We ran LDA on CoNiSi2Sb2 (space group No. 160) and found that its E_f is 0.00 eV per atom.
We ran TPSS on TiNbSi4 (space group No. 38) (remark: doubtful: it includes the strain energy of another functional's geometry) and found that its E_f is -0.54 eV per atom.
We ran r2SCAN on NbPbS2 (space group P63/mmc) and found that its cell volume per atom is 22.1 A^3/atom.
We ran r²SCAN+D4 on 3C-SiC (space group F-43m) (remark: doubtful: it includes the strain energy of another functional's geometry) and found that its structural energy difference relative to the P3m1 form is 0.29 meV/atom.
We ran PBE+D3(BJ) on ordered LiCl0.8Br0.2 (space group No. 139) (at 16 gigapascals) and found that its theoretical direct band gap is 6.556 eV.
We ran HSE06@PBE on inverse spinel Mg2SnO4 (space group No. 74) and found that its theoretical direct band gap is 4.173 eV.
We ran PBEsol on Cd2ZnSe3 (space group No. 44) and found that its shear modulus (VRH average) is 18.80 GPa, its isotropic Young's modulus in the Voigt–Reuss–Hill (VRH) scheme is 50.74 GPa, its VRH Poisson's ratio is 0.349, its vL (polycrystal) is 3.815 km/s and its transverse elastic wave velocity in the polycrystal is 1.835 km/s.
When Ga2Al2PAs3 (space group Cm) is calculated with PBE, the hole effective mass (harmonic mean over directions) is 0.187 m_0.
We ran PET-OMAD-S (machine-learned potential) on BAl3P2As2 (space group No. 156) and found that its K0 is 85 GPa.
When TlGaF4 (space group No. 119) is calculated with PET-MAD-S 1.6 (machine-learned potential) (remark: without LO-TO splitting), the highest Γ-point phonon frequency is 609 cm⁻¹.
We ran r2SCAN on ZrTa3C4 (space group No. 12) (+1% (001) biaxial strain) and found that its density of states within about 0.4 eV of the Fermi energy is 0.281 states/eV per atom, its energy difference ΔE with respect to the unstrained lattice is 4.821 meV/atom and its mean biaxial stress (tension positive) is 6.671 GPa.
We ran PBEsol on MnCo7 (space group No. 123) (+1.2% (001) biaxial strain) and found that its cell volume per atom is 10.5 A^3/atom.